Calculated properties

Compound	Case	Functional	Remark	Result
O-precovered Ru(0001) (0.25 ML, hcp hollows, 2×2 overlayer)	reaction SiH3(NiPr2) → SiH3* + NiPr2* (dissociative adsorption), in-plane supercell area 1.01 nm²	r2SCAN+rVV10	-	Bader charge of the reacting Si atom at the transition state 2.48 e; Bader charge of the reacting N atom at the transition state -1.01 e
amorphous SiO₂ with 4.1 OH/nm²	reaction O-[C3H9Si]* + MoO2Br2 → O-MoOBr2(O[C3H9Si])* at a full inhibitor layer of (dimethylamino)trimethylsilane (bound by SiMe3(NMe2) + H* → SiC3H9* + C2H7N; 2.8 per nm²), in-plane cell area 1.45 nm²	r2SCAN+rVV10	one patch of a glass that a learned potential made; the slab has a lower form	Bader charge of the reacting Si atom at the transition state 2.98 e; Bader charge of the reacting Mo atom at the transition state 2.42 e
bare Mo(110)	reaction Si(nBu)(OH)3 → Si(nBu)(OH)2* + OH* (Si(nBu)(OH)3 = butyltrihydroxysilane), 1.12 nm² cell	r2SCAN+rVV10	-	Bader charge of the reacting Si atom at the transition state 2.09 e; Bader charge of the reacting O atom at the transition state -1.30 e
amorphous Si₃N₄, surface groups: 4.3 NH₂/nm² + 4.3 NH/nm²	reaction [C2H2N3]* + Hf(NMe2)4 → NMe2* + [C2H2N3]Hf(NMe2)3 (Hf(NMe2)4 = tetrakis(dimethylamido)hafnium) at a full inhibitor layer of 1,2,4-triazole (bound by triazole + NH2* → C2H2N3* + NH3; 3.4 per nm²), in-plane cell area 1.16 nm²	r2SCAN+rVV10	one patch of a glass that a learned potential made; the slab has a lower form	Bader charge of the reacting Si atom at the transition state 3.06 e; Bader charge of the reacting Hf atom at the transition state 2.45 e
amorphous Ta₂O₅ with 4.7 OH/nm²	reaction O-[C3H9Si]* + MoO2Cl2 → O-MoOCl2(O[C3H9Si])* at a full inhibitor layer of (dimethylamino)trimethylsilane (bound by SiMe3(NMe2) + H* → SiC3H9* + C2H7N; 3.9 per nm²), less one molecule per cell,, in-plane cell area 1.27 nm²	r2SCAN+rVV10	one patch of a glass that a learned potential made; the slab has a lower form	Bader charge of the reacting Si atom at the transition state 2.97 e; Bader charge of the reacting Mo atom at the transition state 2.54 e
bare TiSi₂ (C54) (001)	reaction AcOH → C2H3O2* + H* (by C-H scission; AcOH = acetic acid), in-plane cell area 1.57 nm²	r2SCAN+rVV10	the slab has a lower form	Bader charge of the reacting Si atom at the transition state -0.27 e; Bader charge of the reacting C atom at the transition state -0.05 e; Bader charge of the reacting H atom at the transition state -0.26 e
4H-SiC(0001), with one H on each top Si atom	etch step (*C)3SiH + CH3(g) → (*C)3Si• + CH4(g) (CH3• taking H), 0.98 nm² cell	r2SCAN+rVV10	on the hexagonally stacked one of this polytype's two terraces; charges from the smooth valence density	Bader charge of the reacting Si atom at the transition state 2.55 e; Bader charge of the reacting H atom at the transition state -0.45 e; Bader charge of the reacting C atom at the transition state -0.14 e
bare W(110) facet	reaction SiH3* → SiH2* + H* (further dissociation; following SiH4 → SiH3* + H*; the grafted Si is bonded to three W of the surface), in-plane supercell area 1.13 nm²	r2SCAN+rVV10	-	Bader charge of the reacting Si atom at the transition state 0.90 e; Bader charge of the reacting H atom at the transition state -0.36 e
amorphous Al₂O₃ with 7.2 OH/nm²	reaction O-[C2H6ClSi]* + MoO2Cl2 → O-MoOCl2(O[C2H6ClSi])* at a full inhibitor layer of dichlorodimethylsilane (bound by SiMe2Cl2 + H* → SiC2H6Cl* + HCl; 3.6 per nm²), less one molecule per cell,, in-plane cell area 1.11 nm²	r2SCAN+rVV10	one patch of a glass that a learned potential made; the slab has a lower form	Bader charge of the reacting Si atom at the transition state 3.02 e; Bader charge of the reacting Mo atom at the transition state 2.61 e